Calculated properties

## aqueous conversion of [Fe(C2H3N3)(H2O)5]³⁺ (octahedral, sextet, ligand bound by 1 ring N, protonated at ring N) to [Fe(C2H3N3)(H2O)6]³⁺ (pentagonal bipyramidal, sextet, ligand bound by 1 ring N, protonated at ring N), balanced by liquid water; ligand, in any protonation state: 1,2,4-triazole
r²SCAN-D4/SMD//B3LYP-D4 with no outer waters results
remark: not checked against measurements
standard Gibbs energy change at 25 °C: 26.6 kJ mol⁻¹

## the aqueous conversion of [RuF4(OH)2]²⁻ (octahedral, triplet) to [RuF4(OH)2]²⁻ (octahedral, singlet)
ωB97M-V/SMD//B3LYP-D4 with no outer waters results
remark: not checked against measurements
standard Gibbs energy change at 25 °C: 69.1 kJ mol⁻¹

## the aqueous conversion of [Co(CH2N5)(H2O)5]²⁺ (octahedral, quintet, ligand bound by 1 ring N) to [Co(CH3N5)(OH)(H2O)4]²⁺ (octahedral, singlet, ligand bound by 1 ring N, protonated at ring N), balanced by liquid water; ligand, in any protonation state: 5-aminotetrazolate
r²SCAN-D4/SMD//B3LYP-D4 with no outer waters results
remark: not checked against measurements; a ligand is largely a radical, so the oxidation state is only formal
standard Gibbs energy change at 25 °C: -20.7 kJ mol⁻¹

## aqueous conversion of [Sn(C6H5N3)(OH)(H2O)2]⁺ (distorted seesaw, singlet, ligand bound by 1 ring N, protonated at ring N) to [Sn(C6H5N3)(OH)(H2O)]⁺ (trigonal pyramidal, singlet, ligand bound by 1 ring N, protonated at ring N), balanced by liquid water; ligand, in any protonation state: benzotriazole
ωB97M-V/SMD//B3LYP-D4 with no outer waters results
remark: not checked against measurements
standard Gibbs energy change at 25 °C: -11.8 kJ mol⁻¹

## aqueous conversion of [In(C10H8N2)(H2O)4]³⁺ (octahedral, singlet, ligand bound by 2 ring N) to [In(C10H8N2)(H2O)5]³⁺ (capped trigonal prismatic, singlet, ligand bound by 2 ring N), balanced by liquid water; ligand, in any protonation state: 2,2′-bipyridine
r²SCAN-D4/SMD//B3LYP-D4 with no outer waters results
remark: not checked against measurements
standard Gibbs energy change at 25 °C: 11.4 kJ mol⁻¹

## aqueous conversion of [Zn(S2O3)(H2O)5] (octahedral, singlet, ligand bound by 1 S) to [Zn(S2O3)(H2O)4] (trigonal bipyramidal, singlet, ligand bound by 1 S), balanced by liquid water; ligand, in any protonation state: thiosulfate
LC-ωPBE-D3(BJ)/SMD//B3LYP-D4 with no outer waters results
remark: not checked against measurements
standard Gibbs energy change at 25 °C: -4.8 kJ mol⁻¹

## the aqueous conversion of [Ga(C2H5O7P2)(OH)(H2O)2]⁻ (trigonal bipyramidal, singlet, ligand bound by 2 phosphoryl O, protonated at alcohol O and phosphoryl O) to [Ga(C2H6O7P2)(OH)2(H2O)]⁻ (trigonal bipyramidal, singlet, ligand bound by 2 phosphoryl O, protonated at alcohol O and phosphoryl O ×2), balanced by liquid water; ligand, in any protonation state: 1-hydroxyethane-1,1-diphosphonate
ωB97M-V/SMD//B3LYP-D4 with 12 explicit outer waters and a learned potential's vibrations results
remark: not checked against measurements; unsure by about 10 kJ/mol
standard Gibbs energy change at 25 °C: 3.0 kJ mol⁻¹

## the aqueous conversion of [Al(C6H4O2)2(H2O)2]⁻ (octahedral, singlet, ligand bound by 4 phenolic O) to [Al(C6H4O2)2(H2O)]⁻ (trigonal bipyramidal, singlet, ligand bound by 4 phenolic O), balanced by liquid water; ligand, in any protonation state: catecholate
PBE0-D3(BJ)/SMD//B3LYP-D4 with no outer waters results
remark: not checked against measurements
standard Gibbs energy change at 25 °C: -4.5 kJ mol⁻¹

## the aqueous conversion of [MoO3(C9H6NO)(H2O)]⁻ (distorted octahedral, singlet, ligand bound by 1 phenolic O and 1 ring N) to [MoO3(C9H6NO)]⁻ (trigonal bipyramidal, singlet, ligand bound by 1 phenolic O and 1 ring N), balanced by liquid water; ligand, in any protonation state: 8-hydroxyquinolinate
PBE0-D3(BJ)/SMD//B3LYP-D4 with no outer waters results
remark: not checked against measurements
standard Gibbs energy change at 25 °C: -16.2 kJ mol⁻¹

## aqueous conversion of [Hf(C2H2O3)(OH)2(H2O)3] (pentagonal bipyramidal, singlet, ligand bound by 1 alcohol O and 1 carboxyl O) to [Hf(C2H2O3)(OH)2(H2O)2] (octahedral, singlet, ligand bound by 1 alcohol O and 1 carboxyl O), balanced by liquid water; ligand, in any protonation state: glycolate
PBE0-D3(BJ)/SMD//B3LYP-D4 with no outer waters results
remark: not checked against measurements
standard Gibbs energy change at 25 °C: -16.1 kJ mol⁻¹

## aqueous conversion of [MnF(OH)(H2O)4]⁺ (octahedral, quintet) to [MnF(OH)(H2O)3]⁺ (square pyramidal, quintet), balanced by liquid water
ωB97M-V/SMD//B3LYP-D4 with no outer waters results
remark: not checked against measurements
standard Gibbs energy change at 25 °C: 24.0 kJ mol⁻¹

## the aqueous conversion of [SbF2(OH)(H2O)2] (distorted square pyramidal, singlet) to [SbF2(OH)(H2O)] (seesaw, singlet), balanced by liquid water
r²SCAN-D4/SMD//B3LYP-D4 with no outer waters results
remark: not checked against measurements
standard Gibbs energy change at 25 °C: -9.3 kJ mol⁻¹

## the aqueous conversion of [Cu(NH3)(H2O)4]²⁺ (square pyramidal, doublet) to [Cu(NH3)(H2O)3]²⁺ (square planar, doublet), balanced by liquid water
PBE0-D3(BJ)/SMD//B3LYP-D4 with no outer waters results
remark: not checked against measurements
standard Gibbs energy change at 25 °C: 15.3 kJ mol⁻¹

## aqueous conversion of [Hf(OH)(H2O)7]³⁺ (dodecahedral, singlet) to [Hf(OH)(H2O)6]³⁺ (pentagonal bipyramidal, singlet), balanced by liquid water
PBE0-D3(BJ)/SMD//B3LYP-D4 with no outer waters results
remark: not checked against measurements
standard Gibbs energy change at 25 °C: 0.0 kJ mol⁻¹

## aqueous conversion of [Cu(C6H4NO2)(H2O)4]⁺ (octahedral, doublet, ligand bound by 1 carboxyl O and 1 ring N) to [Cu(C6H4NO2)(H2O)3]⁺ (square pyramidal, doublet, ligand bound by 1 carboxyl O and 1 ring N), balanced by liquid water; ligand, in any protonation state: picolinate
r²SCAN-D4/SMD//B3LYP-D4 with no outer waters results
remark: not checked against measurements
standard Gibbs energy change at 25 °C: -3.4 kJ mol⁻¹

## aqueous conversion of [Mn(HO2)3(H2O)3]⁻ (distorted octahedral, sextet, ligand bound by 2 O and 1 OH, protonated at O ×2 and coordinated O) to [Mn(HO2)3(H2O)2]⁻ (trigonal bipyramidal, sextet, ligand bound by 3 O, protonated at O ×3), balanced by liquid water; ligand, in any protonation state: peroxide
PBE0-D3(BJ)/SMD//B3LYP-D4 with no outer waters results
remark: not checked against measurements
standard Gibbs energy change at 25 °C: -10.6 kJ mol⁻¹

## aqueous conversion of [YF5(H2O)]²⁻ (octahedral, singlet) to [YF5]²⁻ (trigonal bipyramidal, singlet), balanced by liquid water
ωB97M-V/SMD//B3LYP-D4 with no outer waters results
remark: not checked against measurements
standard Gibbs energy change at 25 °C: 5.5 kJ mol⁻¹

## the aqueous conversion of [La(C6H5O7)(H2O)6] (tricapped trigonal prismatic, singlet, ligand bound by 3 carboxyl O, protonated at alcohol O) to [La(C6H5O7)(H2O)5] (dodecahedral, singlet, ligand bound by 1 alcohol OH and 2 carboxyl O, protonated at coordinated alcohol O), balanced by liquid water; ligand, in any protonation state: citrate
PBE0-D3(BJ)/SMD//B3LYP-D4 with no outer waters results
remark: not checked against measurements
standard Gibbs energy change at 25 °C: -23.1 kJ mol⁻¹

## the aqueous conversion of [Ni(C2H7NO)2(H2O)2]²⁺ (octahedral, triplet, ligand bound by 2 alcohol OH and 2 amine N, protonated at coordinated alcohol O ×2) to [Ni(C2H7NO)2(H2O)3]²⁺ (octahedral, triplet, ligand bound by 1 alcohol OH and 2 amine N, protonated at alcohol O and coordinated alcohol O), balanced by liquid water; ligand, in any protonation state: ethanolamine
r²SCAN-D4/SMD//B3LYP-D4 with no outer waters results
remark: not checked against measurements
standard Gibbs energy change at 25 °C: 12.8 kJ mol⁻¹

## aqueous conversion of [VOCl2(OH)(H2O)2] (distorted octahedral, singlet) to [VOCl2(OH)] (tetrahedral, singlet), balanced by liquid water
LC-ωPBE-D3(BJ)/SMD//B3LYP-D4 with no outer waters results
remark: not checked against measurements
standard Gibbs energy change at 25 °C: -7.2 kJ mol⁻¹

## aqueous conversion of [Ce(HO2)(OH)(H2O)5]⁺ (distorted dodecahedral, doublet, ligand bound by 1 O and 1 OH, protonated at coordinated O) to [Ce(HO2)(OH)(H2O)4]⁺ (pentagonal bipyramidal, doublet, ligand bound by 1 O and 1 OH, protonated at coordinated O), balanced by liquid water; ligand, in any protonation state: peroxide
ωB97M-V/SMD//B3LYP-D4 with no outer waters results
remark: not checked against measurements
standard Gibbs energy change at 25 °C: -7.0 kJ mol⁻¹

## aqueous conversion of [Fe(C2H7NO)(H2O)4]²⁺ (octahedral, quintet, ligand bound by 1 alcohol OH and 1 amine N, protonated at coordinated alcohol O) to [Fe(C2H7NO)(H2O)5]²⁺ (octahedral, quintet, ligand bound by 1 amine N, protonated at alcohol O), balanced by liquid water; ligand, in any protonation state: ethanolamine
ωB97M-V/SMD//B3LYP-D4 with no outer waters results
remark: not checked against measurements
standard Gibbs energy change at 25 °C: 14.6 kJ mol⁻¹

## the aqueous conversion of [Ge(OH)5]⁻ (trigonal bipyramidal, singlet) to [GeO(OH)3]⁻ (tetrahedral, singlet), balanced by liquid water
LC-ωPBE-D3(BJ)/SMD//B3LYP-D4 with no outer waters results
remark: not checked against measurements
standard Gibbs energy change at 25 °C: 8.3 kJ mol⁻¹

## the aqueous conversion of [Ce(HO2)3(H2O)4]⁺ (roughly bicapped square antiprismatic, singlet, ligand bound by 3 O and 3 OH, protonated at coordinated O ×3) to [Ce(HO2)3(H2O)3]⁺ (tricapped trigonal prismatic, singlet, ligand bound by 3 O and 3 OH, protonated at coordinated O ×3), balanced by liquid water; ligand, in any protonation state: peroxide
LC-ωPBE-D3(BJ)/SMD//B3LYP-D4 with no outer waters results
remark: not checked against measurements
standard Gibbs energy change at 25 °C: -6.6 kJ mol⁻¹

## aqueous conversion of [RuF2(OH)2(H2O)2]⁻ (octahedral, doublet) to [RuF2(OH)2]⁻ (square planar, quartet), balanced by liquid water
r²SCAN-D4/SMD//B3LYP-D4 with no outer waters results
remark: not checked against measurements
standard Gibbs energy change at 25 °C: -41.8 kJ mol⁻¹

## aqueous conversion of [Ru(C2H7NO)(H2O)4]²⁺ (octahedral, singlet, ligand bound by 1 alcohol OH and 1 amine N, protonated at coordinated alcohol O) to [Ru(C2H7NO)(H2O)5]²⁺ (octahedral, singlet, ligand bound by 1 amine N, protonated at alcohol O), balanced by liquid water; ligand, in any protonation state: ethanolamine
LC-ωPBE-D3(BJ)/SMD//B3LYP-D4 with no outer waters results
remark: not checked against measurements
standard Gibbs energy change at 25 °C: 22.7 kJ mol⁻¹

## aqueous conversion of [Ga(C2H7NO)(C2H8NO)(OH)(H2O)2]³⁺ (octahedral, singlet, ligand bound by 2 alcohol OH and 1 amine N, protonated at amine N and coordinated alcohol O ×2) to [Ga(C2H8NO)2(OH)2(H2O)2]³⁺ (octahedral, singlet, ligand bound by 2 alcohol OH, protonated at amine N ×2 and coordinated alcohol O ×2), balanced by liquid water; ligand, in any protonation state: ethanolamine
ωB97M-V/SMD//B3LYP-D4 with no outer waters results
remark: not checked against measurements
standard Gibbs energy change at 25 °C: 23.6 kJ mol⁻¹

## aqueous conversion of [Zn(C3H4N2)(OH)(H2O)3]⁺ (trigonal bipyramidal, singlet, ligand bound by 1 ring N, protonated at ring N) to [Zn(C3H4N2)(OH)(H2O)4]⁺ (octahedral, singlet, ligand bound by 1 ring N, protonated at ring N), balanced by liquid water; ligand, in any protonation state: imidazole
ωB97M-V/SMD//B3LYP-D4 with 12 explicit outer waters and a learned potential's vibrations results
remark: not checked against measurements; unsure by about 10 kJ/mol
standard Gibbs energy change at 25 °C: 4.0 kJ mol⁻¹

## aqueous conversion of [Ce(H3SiO4)(H2O)7]³⁺ (dodecahedral, singlet, ligand bound by 1 O, protonated at O ×3) to [Ce(H3SiO4)(H2O)8]³⁺ (tricapped trigonal prismatic, singlet, ligand bound by 1 O, protonated at O ×3), balanced by liquid water; ligand, in any protonation state: silicate
ωB97M-V/SMD//B3LYP-D4 with 12 explicit outer waters and a learned potential's vibrations results
remark: not checked against measurements; unsure by about 10 kJ/mol
standard Gibbs energy change at 25 °C: 13.0 kJ mol⁻¹

## aqueous conversion of [Zn(C7H5O2)(H2O)5]⁺ (octahedral, singlet, ligand bound by 1 carboxyl O) to [Zn(C7H5O2)(H2O)4]⁺ (octahedral, singlet, ligand bound by 2 carboxyl O), balanced by liquid water; ligand, in any protonation state: benzoate
LC-ωPBE-D3(BJ)/SMD//B3LYP-D4 with no outer waters results
remark: not checked against measurements
standard Gibbs energy change at 25 °C: -3.8 kJ mol⁻¹

## the aqueous conversion of [In(HSO4)(H2O)5]²⁺ (octahedral, singlet, ligand bound by 1 sulfuryl O, protonated at sulfuryl O) to [In(HSO4)(H2O)6]²⁺ (capped trigonal prismatic, singlet, ligand bound by 1 sulfuryl O, protonated at sulfuryl O), balanced by liquid water; ligand, in any protonation state: sulfate
r²SCAN-D4/SMD//B3LYP-D4 with no outer waters results
remark: not checked against measurements
standard Gibbs energy change at 25 °C: 13.2 kJ mol⁻¹

## aqueous conversion of [In(OH)3(H2O)3] (octahedral, singlet) to [In(OH)3(H2O)] (tetrahedral, singlet), balanced by liquid water
LC-ωPBE-D3(BJ)/SMD//B3LYP-D4 with no outer waters results
remark: not checked against measurements
standard Gibbs energy change at 25 °C: -7.4 kJ mol⁻¹